Calculated properties

crystal; symmetry; system; functional; remark; result
rutile TiO2; P42/mnm; Fe dopant on a Ti site, net spin 3 μB at charge +1 and 4 μB at charge 0; HISS; "one charge is never the lowest (negative U); the spin is unsure; depends on the cell's size; such values missed their lab check"; "effective phonon energy ħΩ in charge state +1, along the +1/0 configuration coordinate 36 meV; Franck–Condon energy EFC in final charge state 0, from the ground-state geometry of initial charge state +1 1.36 eV; electron–phonon coupling strength (Huang–Rhys factor) in charge state 0, from the geometry of charge state +1 29; effective phonon energy ħΩ in charge state 0, along the +1/0 configuration coordinate 43 meV; FWHM at 0 K of the luminescence from electron capture by a centre of charge +1 0.64 eV"
Si; -; O–In defect pair (O_i–In_Si), net spin 1 μB at charge 0 and 0 μB at charge -1; DD-r2SCAN; "the pair isn't bound at some charges; one vibration describes it poorly; such values missed their lab check"; "effective phonon energy ħΩ in charge state 0, along the 0/-1 configuration coordinate 23 meV; electron–phonon coupling strength (Huang–Rhys factor) in charge state -1, from the geometry of charge state 0 14; effective phonon energy ħΩ in charge state -1, along the 0/-1 configuration coordinate 26 meV; FWHM at 0 K of the luminescence from electron capture by a centre of charge 0 0.08 eV"
zinc-blende GaAs; F-43m; Be on Ga's site next to a vacancy of As, net spin 1 μB at charge +1 and 0 μB at charge 0, in a metastable form at charge +1 and 0; DFT-HSE06; "one charge is never the lowest (negative U); one vibration describes it poorly; such values missed their lab check"; "effective phonon energy ħΩ in charge state +1, along the +1/0 configuration coordinate 9 meV; electron–phonon coupling strength (Huang–Rhys factor) in charge state 0, from the geometry of charge state +1 57; effective phonon energy ħΩ in charge state 0, along the +1/0 configuration coordinate 13 meV; FWHM at 0 K of the luminescence from electron capture by a centre of charge +1 0.14 eV"
baddeleyite-type HfO2; -; H–Ca defect pair (H_i–Ca_Hf), net spin 0 μB at charge +1 and 1 μB at charge 0, in a metastable form at charge 0; HISS; "one charge is never the lowest (negative U); one vibration describes it poorly; such values missed their lab check"; "effective phonon energy ħΩ in charge state +1, along the +1/0 configuration coordinate 89 meV; electron–phonon coupling strength (Huang–Rhys factor) in charge state 0, from the geometry of charge state +1 120; effective phonon energy ħΩ in charge state 0, along the +1/0 configuration coordinate 37 meV"
monoclinic ZrO2; -; La dopant on a Zr site, net spin 1 μB at charge 0 and 0 μB at charge -1; DD-r2SCAN; "the same atoms are lower as another defect; such values missed their lab check"; "effective phonon energy ħΩ in charge state 0, along the 0/-1 configuration coordinate 33 meV; Franck–Condon energy EFC in final charge state -1, from the ground-state geometry of initial charge state 0 1.62 eV; electron–phonon coupling strength (Huang–Rhys factor) in charge state -1, from the geometry of charge state 0 41; effective phonon energy ħΩ in charge state -1, along the 0/-1 configuration coordinate 35 meV; FWHM at 0 K of the luminescence from electron capture by a centre of charge 0 0.67 eV"